Calculated properties

indium sulfide bromide (No. 12)
functional: BEEF-vdW
remark: without LO-TO splitting
top optical phonon: 292 cm-1

Cs2NaInBr5Cl (No. 107)
functional: DFT-PBEsol
remark: doubtful
hole mass (harmonic mean over directions): 1.182 m_e

SrGeCl6 (Fm-3m)
functional: DFT-r2SCAN
volume: 34.7 Å³/atom

Nb3W5 (No. 25)
functional: PET-OMAD-S (machine-learned potential)
bulk modulus: 244 GPa

stannous oxide (No. 31), under +1.5% shear between [100] and [010]
functional: rVV10
remark: without LO-TO splitting
top optical phonon: 460 cm-1

ZrNb2ReS8 (No. 156), (0001) plane strained biaxially by +1.6%, remaining dimensions unchanged
functional: DFT (LDA)
net moment: 0.00 μB/atom

In2GaAlP4 (No. 156), at p = 8 GPa
functional: DFT-r2SCAN
lowest optical phonon at the zone centre (negative if imaginary): 39.97 cm⁻¹

Ba2GaVO6 (No. 225)
functional: DFT-PBEsol
bulk modulus: 169 GPa

MgLu2TiO6 (No. 148)
functional: HLE16
remark: doubtful
mean electron mass: 3.73 m_e

ScZrRu2 (P4/mmm)
functional: DFT-r2SCAN
volume: 16.8 Å³/atom

Hf3SiO8 (No. 215)
functional: DFT-PBEsol
remark: without LO-TO splitting
top optical phonon: 814 cm-1

CdHgSe2 (I-42d)
functional: PET-OMAD-S (machine-learned potential)
shear modulus (Hill average): 14.50 GPa
Young's modulus (Hill average): 39.70 GPa
elastic constant C11: 61.01 GPa
elastic constant C12: 45.31 GPa
elastic constant C13: 45.57 GPa
elastic constant C33: 61.55 GPa

InGaAlAs3 (No. 156), -3% [0001] uniaxial strain
functional: PBEsol+D3(BJ)
volume: 23.6 Å³/atom

SrIr2As2 (No. 139)
functional: HSE12s
density of states within about 0.2 eV of the Fermi level: 0.337 states/eV per atom

Sr2MgS3 (No. 164)
functional: DFT-HSE06
computed smallest direct gap: 4.074 eV

CsCdCuSe2 (No. 67), using the CsMgCuSe2 cell parameters
functional: DFT-HSE06
mean distance to the nearest neighbour: 2.641 Å
mean distance from the Cd site to its 4 nearest neighbours: 2.692 Å

La5AgS8 (No. 216)
functional: TASK
computed smallest direct gap: 3.235 eV

CaPbSeO6 (No. 149)
functional: HISS+SOC
mean electron mass: 0.44 m_e

NbTiSi2 (Pmn21)
functional: HISS
computed band gap: 0.00 eV

Rh2PdZn3 (No. 123), (100) biaxial strain, ε = +1%
functional: DFT-HSE06
density of states within about 0.2 eV of the Fermi level: 0.291 states/eV per atom
energy relative to the unstrained cell: 1.902 meV/atom
mean in-plane stress, positive in tension: 2.190 GPa

CsNa2P (No. 166)
functional: rev-vdW-DF2
computed smallest direct gap: 0.179 eV

BaZrSe2 (No. 194)
functional: SevenNet-l3i5 (machine-learned potential)
bulk modulus: 55 GPa

NbTi2C2 (No. 166)
functional: PET-OMAD-S (machine-learned potential)
lowest optical phonon at the zone centre (negative if imaginary): 178.4 cm⁻¹

MgZnTe2 (No. 115), (100) biaxial strain, ε = +1.5%
functional: DFT-r2SCAN
computed smallest direct gap: 1.942 eV